Computed values

monoclinic HfO<sub>2</sub>(-111) chlorinated to 2.3 Cl/nm² at terminal sites and 6.9 Cl/nm² at bridging sites, reaction Cl* + Hf(NEtMe)4 → NEtMe* + HfCl(NEtMe)3 (Hf(NEtMe)4 = tetrakis(ethylmethylamido)hafnium), 1.31 nm² cell, gas at 10 Pa by transition-state theory on HSE06-D3(BJ)//r2SCAN+rVV10 (remark: r2SCAN+rVV10 missed its lab check on sticking probabilities; includes the strain of a crowded layer) -> log10 of the net rate per site in s⁻¹ at 150 °C, for this reaction in the absence of competing ones -15.2, log10 of the net rate per site in s⁻¹ at 250 °C, for this reaction in the absence of competing ones -13.4, log10 of the net rate per site in s⁻¹ at 350 °C, for this reaction in the absence of competing ones -12.2, log10 of the net rate per site in s⁻¹ at 450 °C, for this reaction in the absence of competing ones -11.3